r2SCAN meta-GGA run on corundum-type In2O3, Cd at the In position (Cd_In), doped with 12.5% cadmium finished: net spin moment of the cell = 0.996 μB, largest spin moment on one atom = 0.149 μB
DFT-LDA run on tetragonal La2GaAlO6(1 0 0) slab (No. 87), 10.8 Å thick (remark: doubtful: it includes the strain energy of another functional's geometry) finished: surface energy = 1.43 J/m2
PBE+D3(BJ) run on tetragonal GaAlN2(1 1 0) slab (No. 123), 12.4 Å thick finished: electron affinity = 3.40 eV
DFT (PBEsol) run on Ti3Ag (P63/mmc) finished: lattice constant a = 5.640 Å, lattice constant c = 4.802 Å, density = 6.313 g/cm³, mean distance to the nearest neighbour = 2.808 Å, shortest distance between two atoms = 2.804 Å